spinel MnFe<sub>2</sub>O<sub>4</sub>, gap: HSE06, wavelength: 264, period: 106, width: 32, height: 160 by r2SCAN+U with the gap of HSE06, with independent particles => film refractive index at 264 nm 1.89, thin-film extinction coefficient (k) at λ = 264 nm 1.22